DFT results

Calculations on an In atom (bonded to 4 O; to 5 O without the defect; 2.39 Å from the defect) at an O vacancy with one H 2.9 Å away (charge -1; as H on metal; the missing O was bonded to 2 In and 2 Ga; the metals nearest to the vacant site are Zn at 0.9 Å, In at 2.2 Å, In at 2.4 Å, Ga at 2.6 Å and Zn at 3.4 Å) in non-crystalline In–Ga–Zn oxide with [In]:[Ga]:[Zn] = 2:3:1 with r2SCAN meta-GGA (remark: not checked against measurements; a learned potential made the glass; metals trap two of the electrons, and in HSE06 such forms are almost never as stable as charge +1; without the cell's charged background, about 0.2 eV higher per unit of positive charge; with the core hole its sign may differ) yield an initial-state contribution to the In 1s binding energy shift from the average over In atoms in the defect-free film of 0.24 eV and a ΔEB(In 1s, initial state) with respect to the same site in the defect-free cell of 0.41 eV.

Calculations on an In atom (bonded to 6 O; to 5 O without the defect; 3.06 Å from the defect) at an O vacancy (charge +2; the missing O was bonded to 2 In and 1 Zn; nearest metals Zn at 2.4 Å, Zn at 2.6 Å, In at 2.7 Å, In at 3.0 Å and In at 3.1 Å) in non-crystalline In–Ga–Zn oxide with [In]:[Ga]:[Zn] = 2:1:3 with r2SCAN meta-GGA (remark: not checked against measurements; a learned potential made the glass; without the cell's charged background, about 0.2 eV higher per unit of positive charge; with the core hole its sign may differ) yield an initial-state contribution to the In 1s binding energy shift from the average over In atoms in the defect-free film of 0.41 eV and a ΔEB(In 1s, initial state) with respect to the same site in the defect-free cell of 0.22 eV.

Calculations on an In atom (bonded to 5 O; 3.74 Å from the defect) at an O vacancy with one H 2.3 Å away (charge -1; as H on metal; the missing O was bonded to 2 In and 1 Zn; the metals nearest to the vacant site are In at 1.6 Å, In at 1.8 Å, Zn at 2.3 Å, Zn at 2.8 Å and Zn at 3.3 Å) in non-crystalline In–Ga–Zn oxide with [In]:[Ga]:[Zn] = 2:1:2 with r2SCAN meta-GGA (remark: not checked against measurements; a learned potential made the glass; metals trap two of the electrons, and in HSE06 such forms are almost never as stable as charge +1; without the cell's charged background, about 0.2 eV higher per unit of positive charge; with the core hole its sign may differ) yield an initial-state contribution to the In 1s binding energy shift from the average over In atoms in the defect-free film of 0.23 eV and a ΔEB(In 1s, initial state) with respect to the same site in the defect-free cell of 0.07 eV.

Calculations on an In atom (bonded to 5 O; 2.95 Å from the defect) at interstitial H (charge -1; as a hydroxyl; nearest metals Zn at 2.5 Å, In at 2.6 Å, In at 2.6 Å, Ga at 2.6 Å and In at 2.9 Å) in non-crystalline In–Ga–Zn oxide with [In]:[Ga]:[Zn] = 3:1:1 with r2SCAN meta-GGA (remark: not checked against measurements; a learned potential made the glass; metals trap two of the electrons, and in HSE06 such forms are almost never as stable as charge +1; includes a lasting rearrangement of the glass; without the cell's charged background, about 0.2 eV higher per unit of positive charge; with the core hole its sign may differ) yield an initial-state contribution to the In 1s binding energy shift from the average over In atoms in the defect-free film of 0.06 eV and a ΔEB(In 1s, initial state) with respect to the same site in the defect-free cell of 0.11 eV.

With r2SCAN meta-GGA, we obtain for an In atom (bonded to 5 O; to 6 O without the defect; 3.81 Å from the defect) at interstitial H (charge -1; as a hydroxyl; nearest metals Ga at 2.3 Å, Zn at 2.6 Å, In at 2.7 Å, Ga at 2.7 Å and Ga at 3.0 Å) in non-crystalline In–Ga–Zn oxide with [In]:[Ga]:[Zn] = 3:2:1 (remark: not checked against measurements; a learned potential made the glass; it may ionize in a larger cell; metals trap two of the electrons, and in HSE06 such forms are almost never as stable as charge +1; without the cell's charged background, about 0.2 eV higher per unit of positive charge; with the core hole its sign may differ) an initial-state contribution to the In 1s binding energy shift from the average over In atoms in the defect-free film of 0.10 eV and a ΔEB(In 1s, initial state) with respect to the same site in the defect-free cell of 0.19 eV.

Calculations on an In atom (bonded to 5 O; to 6 O without the defect; 2.81 Å from the defect) at interstitial H (charge +1; as a hydroxyl; nearest metals Zn at 2.5 Å, Zn at 2.5 Å, Zn at 2.7 Å, Zn at 2.7 Å and In at 2.8 Å) in amorphous In-Zn oxide (In:Zn = 1:2) with r2SCAN meta-GGA (remark: not checked against measurements; a learned potential made the glass; without the cell's charged background, about 0.2 eV higher per unit of positive charge; with the core hole its sign may differ) yield an initial-state contribution to the In 1s binding energy shift from the average over In atoms in the defect-free film of 0.12 eV and a ΔEB(In 1s, initial state) with respect to the same site in the defect-free cell of -0.01 eV.

With r2SCAN meta-GGA, we obtain for an In atom (bonded to 5 O; to 6 O without the defect; 2.46 Å from the defect) at an O vacancy (charge +2; the missing O was bonded to 2 In and 1 Zn; nearest metals Zn at 2.1 Å, In at 2.5 Å, In at 2.5 Å, Zn at 2.6 Å and In at 3.4 Å) in In-Zn-O in the amorphous phase (In:Zn at. ratio 5:1) (remark: not checked against measurements; a learned potential made the glass; without the cell's charged background, about 0.2 eV higher per unit of positive charge; with the core hole its sign may differ) an initial-state contribution to the In 1s binding energy shift from the average over In atoms in the defect-free film of 0.15 eV and a ΔEB(In 1s, initial state) with respect to the same site in the defect-free cell of 0.09 eV.

Calculations on an In atom (bonded to 6 O and 1 H; to 6 O without the defect; 2.07 Å from the defect) at an O vacancy holding two H (charge 0; as two H on metals; the missing O was bonded to 1 In and 2 Zn; nearest metals Zn at 2.0 Å, In at 2.0 Å, Zn at 2.3 Å, In at 3.2 Å and Ga at 3.5 Å) in non-crystalline In–Ga–Zn oxide with [In]:[Ga]:[Zn] = 3:1:2 with r2SCAN meta-GGA (remark: not checked against measurements; a learned potential made the glass; with the core hole its sign may differ) yield an initial-state contribution to the In 1s binding energy shift from the average over In atoms in the defect-free film of 0.14 eV and a ΔEB(In 1s, initial state) with respect to the same site in the defect-free cell of 0.07 eV.

With r2SCAN meta-GGA, we obtain for an In atom (with a share of the trapped electrons; neighbours O at 2.16, 2.23, 2.24, 2.25 and 2.52 Å; nearest metal Zn at 2.75 Å; 2.0 Å from the defect) at an O vacancy (charge 0; the missing O was bonded to 3 In and 1 Zn; nearest metals Zn at 1.7 Å, In at 2.0 Å, In at 2.2 Å, In at 2.8 Å and Zn at 3.0 Å) in amorphous In-Ga-Zn oxide (In:Ga:Zn = 5:1:3) (remark: not checked against measurements; a learned potential made the glass; it may ionize in a larger cell; with the core hole its sign may differ) an initial-state contribution to the In 1s binding energy shift from the average over In atoms in the defect-free film of 0.11 eV and a ΔEB(In 1s, initial state) with respect to the same site in the defect-free cell of 0.12 eV.

With r2SCAN meta-GGA, we obtain for an In atom (bonded to 5 O; to 6 O without the defect; 3.93 Å from the defect) at an O vacancy (charge +2; the missing O was bonded to 4 In; nearest metals In at 2.1 Å, In at 2.3 Å, In at 2.6 Å, In at 2.7 Å and In at 3.3 Å) in am-In2O3 (remark: not checked against measurements; a learned potential made the glass; without the cell's charged background, about 0.2 eV higher per unit of positive charge; with the core hole its sign may differ) an initial-state contribution to the In 1s binding energy shift from the average over In atoms in the defect-free film of -0.05 eV and a ΔEB(In 1s, initial state) with respect to the same site in the defect-free cell of -0.10 eV.

With r2SCAN meta-GGA, we obtain for an In atom (bonded to 4 O; 1.74 Å from the defect) at an O vacancy with one H 3.7 Å away (charge -1; as H on metal; the missing O was bonded to 4 In; the metals nearest to the vacant site are Ga at 1.7 Å, In at 1.7 Å, In at 1.8 Å, In at 3.2 Å and Zn at 3.6 Å) in non-crystalline In–Ga–Zn oxide with [In]:[Ga]:[Zn] = 4:1:1 (remark: not checked against measurements; a learned potential made the glass; it may ionize in a larger cell; metals trap two of the electrons, and in HSE06 such forms are almost never as stable as charge +1; without the cell's charged background, about 0.2 eV higher per unit of positive charge; with the core hole its sign may differ) an initial-state contribution to the In 1s binding energy shift from the average over In atoms in the defect-free film of -0.04 eV and a ΔEB(In 1s, initial state) with respect to the same site in the defect-free cell of 0.22 eV.

With r2SCAN meta-GGA, we obtain for an In atom (bonded to 5 O; 2.96 Å from the defect) at an O vacancy with one H 3.1 Å away (charge -1; as H on metal; the missing O was bonded to 2 Ga and 1 Zn; the metals nearest to the vacant site are In at 1.8 Å, Zn at 2.1 Å, Ga at 2.7 Å, In at 3.0 Å and Ga at 3.1 Å) in amorphous In-Ga-Zn oxide (In:Ga:Zn = 1:1:2) (remark: not checked against measurements; a learned potential made the glass; it may ionize in a larger cell; metals trap two of the electrons, and in HSE06 such forms are almost never as stable as charge +1; without the cell's charged background, about 0.2 eV higher per unit of positive charge; with the core hole its sign may differ) an initial-state contribution to the In 1s binding energy shift from the average over In atoms in the defect-free film of -0.64 eV and a ΔEB(In 1s, initial state) with respect to the same site in the defect-free cell of -0.12 eV.

With r2SCAN meta-GGA, we obtain for an In atom (bonded to 5 O; 3.84 Å from the defect) at an O vacancy holding two H (charge +2; as one H on metal and a hydroxyl; the missing O was bonded to 2 In and 1 Ga; nearest metals Ga at 1.8 Å, In at 2.0 Å, In at 2.3 Å, In at 3.2 Å and In at 3.5 Å) in amorphous In-Ga-Zn oxide (In:Ga:Zn = 10:1:1) (remark: not checked against measurements; a learned potential made the glass; without the cell's charged background, about 0.2 eV higher per unit of positive charge; with the core hole its sign may differ) an initial-state contribution to the In 1s binding energy shift from the average over In atoms in the defect-free film of -0.07 eV and a ΔEB(In 1s, initial state) with respect to the same site in the defect-free cell of 0.01 eV.

Calculations on an In atom (bonded to 5 O and 1 H; to 5 O without the defect; 2.14 Å from the defect) at interstitial H (charge -1; as H on metal; nearest metals Ga at 1.8 Å, In at 2.1 Å, In at 2.3 Å, In at 3.0 Å and Ga at 3.3 Å) in In-Ga-O in the amorphous phase (In:Ga at. ratio 1:1) with r2SCAN meta-GGA (remark: not checked against measurements; a learned potential made the glass; usually not the lowest form at this charge; without the cell's charged background, about 0.2 eV higher per unit of positive charge; with the core hole its sign may differ) yield an initial-state contribution to the In 1s binding energy shift from the average over In atoms in the defect-free film of -0.04 eV and a ΔEB(In 1s, initial state) with respect to the same site in the defect-free cell of -0.03 eV.

Calculations on an In atom (bonded to 6 O; 3.74 Å from the defect) at an O vacancy holding two H (charge +2; as one H on metal and a hydroxyl; the missing O was bonded to 2 Ga and 2 Zn; nearest metals Zn at 1.5 Å, Ga at 1.9 Å, Zn at 2.2 Å, Ga at 2.3 Å and Ga at 3.3 Å) in amorphous In-Ga-Zn oxide (In:Ga:Zn = 1:3:2) with r2SCAN meta-GGA (remark: not checked against measurements; a learned potential made the glass; without the cell's charged background, about 0.2 eV higher per unit of positive charge; with the core hole its sign may differ) yield an initial-state contribution to the In 1s binding energy shift from the average over In atoms in the defect-free film of -0.03 eV and a ΔEB(In 1s, initial state) with respect to the same site in the defect-free cell of 0.32 eV.

With r2SCAN meta-GGA, we obtain for an In atom (bonded to 6 O; 3.91 Å from the defect) at interstitial H (charge +1; as a hydroxyl; nearest metals Ga at 2.3 Å, In at 2.4 Å, Ga at 2.6 Å, In at 3.0 Å and In at 3.4 Å) in In-Ga-O in the amorphous phase (In:Ga at. ratio 2:1) (remark: not checked against measurements; a learned potential made the glass; without the cell's charged background, about 0.2 eV higher per unit of positive charge; with the core hole its sign may differ) an initial-state contribution to the In 1s binding energy shift from the average over In atoms in the defect-free film of -0.28 eV and a ΔEB(In 1s, initial state) with respect to the same site in the defect-free cell of 0.03 eV.

With r2SCAN meta-GGA, we obtain for an In atom (neighbours O at 2.12, 2.12, 2.14 and 2.16 Å; H at 1.80 Å; nearest metal Zn at 2.98 Å; 1.8 Å from the defect) at interstitial H (charge -1; as H on metal; nearest metals In at 1.8 Å, In at 2.2 Å, Zn at 2.4 Å, Ga at 3.1 Å and Ga at 3.3 Å) in am-InGaZnO4 (remark: not checked against measurements; a learned potential made the glass; usually not the lowest form at this charge; includes a lasting rearrangement of the glass; without the cell's charged background, about 0.2 eV higher per unit of positive charge; with the core hole its sign may differ) an initial-state contribution to the In 1s binding energy shift from the average over In atoms in the defect-free film of 0.22 eV and a ΔEB(In 1s, initial state) with respect to the same site in the defect-free cell of -0.51 eV.